{"compound": "C18H10F3NO6S4", "space_group": "P-1", "system": "at 1 GPa", "method": "HSE06+D3(BJ)", "remark": "doubtful: the cell isn't fully relaxed", "effective mass of electrons [m_e]": 6.94}
{"compound": "scheelite calcium tungstate", "method": "AM05", "effective mass of electrons [m_e]": 3.21}
{"compound": "orthorhombic AuS₂Br", "space_group": "#20", "method": "r²SCAN+D3(BJ)", "effective mass of electrons [m_e]": 0.38}
{"compound": "tetragonal ordered Si₀.₅Ge₀.₅O₂", "space_group": "#82", "method": "HSEsol", "effective mass of electrons [m_e]": 0.53}
{"compound": "rhombohedral Al₄Si₃GeO₁₄", "space_group": "#166", "method": "DFT (r2SCAN)", "effective mass of electrons [m_e]": 0.50}
{"compound": "Sr2OTe", "space_group": "P4/nmm", "system": "at 6 GPa", "method": "DFT (r2SCAN)", "effective mass of electrons [m_e]": 0.33}
{"compound": "Cd4ZnSe5", "space_group": "I-4", "method": "DFT-PBEsol", "effective mass of electrons [m_e]": 0.06}
{"compound": "InGa₂TeSe₂", "system": "2D slab, uniaxial ΔL/L_0 = +3% along the in-plane direction orthogonal to a shortest lattice vector", "method": "DFT-PBEsol", "effective mass of electrons [m_e]": 0.15}
{"compound": "monoclinic Li₃AgH₄Se₄", "space_group": "#3", "method": "DFT-PBEsol", "effective mass of electrons [m_e]": 0.35}
{"compound": "trigonal magnesium metavanadate", "space_group": "#162", "method": "DFT-PBEsol", "effective mass of electrons [m_e]": 2.85}
{"compound": "Ba3Sr2CaO6", "space_group": "C2", "method": "rMS-RPBEl", "remark": "doubtful", "effective mass of electrons [m_e]": 0.55}
{"compound": "CdI2-type tin diselenide", "method": "N12-SX", "effective mass of electrons [m_e]": 0.37, "measured": "electron mass 2.9 m_e (trigonal, density-of-states)"}
{"compound": "triclinic C₅H₅N₃O", "space_group": "#2", "method": "HSE06+D3", "effective mass of electrons [m_e]": 2.01}
{"compound": "Pb2KCuS2F2", "space_group": "P-4m2", "method": "hybrid DFT (HSE06)", "effective mass of electrons [m_e]": 0.47}
{"compound": "monoclinic In₂Ga₃P₄As", "space_group": "#8", "method": "vdW-DF-cx", "effective mass of electrons [m_e]": 0.07}
{"compound": "rhombohedral CuInSi₂O₆", "space_group": "#146", "system": "under biaxial strain of +0.5% in the (0001) plane", "method": "DFT (r2SCAN)", "effective mass of electrons [m_e]": 0.37}
{"compound": "tetragonal Cu₂AlBSe₄", "space_group": "#82", "method": "PBEsol+D3", "effective mass of electrons [m_e]": 0.21}
{"compound": "Al3N2As", "space_group": "Cmc21", "method": "GLLB-SC", "effective mass of electrons [m_e]": 0.38}
{"compound": "monoclinic nitrogen", "space_group": "#15", "system": "P = 6 GPa", "method": "BEEF-vdW", "effective mass of electrons [m_e]": 1.63}
{"compound": "monoclinic Sb₄S₂TeSeCl₄", "space_group": "#8", "method": "TASK", "effective mass of electrons [m_e]": 0.57}
{"compound": "monoclinic NaLa₂TlS₄", "space_group": "#10", "method": "hybrid DFT (HSE06)", "remark": "doubtful", "effective mass of electrons [m_e]": 0.75}
{"compound": "monoclinic MgBeZn₄S₆", "space_group": "#8", "system": "-1% uniaxial strain parallel to [100]", "method": "hybrid DFT (HSE06)", "effective mass of electrons [m_e]": 0.24}
{"compound": "triclinic selenium monosulfide", "space_group": "#1", "system": "P = 3 GPa", "method": "r²SCAN+D3(BJ)", "remark": "doubtful", "effective mass of electrons [m_e]": 0.25}
{"compound": "Sr3ZrTi2O9", "space_group": "Cmmm", "system": "at 6 GPa", "method": "DFT (r2SCAN)", "effective mass of electrons [m_e]": 0.64}
{"compound": "triclinic C₁₈H₁₀Cl₂O₂S₂", "space_group": "#2", "method": "HSE06+D3", "remark": "doubtful", "effective mass of electrons [m_e]": 5.40}
{"compound": "Y4SiO8", "space_group": "C2/m", "system": "at 3 GPa", "method": "mBJ", "effective mass of electrons [m_e]": 1.48}
{"compound": "monoclinic Cu₄FeSi₂S₇", "space_group": "#5", "method": "DFT (r2SCAN)", "remark": "not the ground state", "effective mass of electrons [m_e]": 3.67}
{"compound": "monoclinic In₃GaAl₂Sb₅P", "space_group": "#8", "method": "DFT (r2SCAN)", "effective mass of electrons [m_e]": 0.06}
{"compound": "Hg₆TeS₃Se₂", "system": "2D slab, biaxially strained in plane by +0.8%", "method": "SCAN", "effective mass of electrons [m_e]": 0.22}
{"compound": "tetragonal BaLa₂Nb₂O₉", "space_group": "#139", "method": "DFT-PBEsol", "effective mass of electrons [m_e]": 0.42}
{"compound": "HfGeSi2O8", "space_group": "Pm", "method": "LAK", "effective mass of electrons [m_e]": 0.68}
{"compound": "orthorhombic Y₅Ga₃N₈", "space_group": "#21", "system": "same cell size and shape as Sc₅Ga₃N₈", "method": "DFT (LDA)", "effective mass of electrons [m_e]": 0.30}